First-principles data

ZrAl3 in I4/mmm, cleavage on the (110) plane, D023 structure, a cut that shares one atomic plane's atoms between the two sides, with Al outermost on both sides | DFT (r2SCAN) | longitudinal modulus along the plane normal: 259 GPa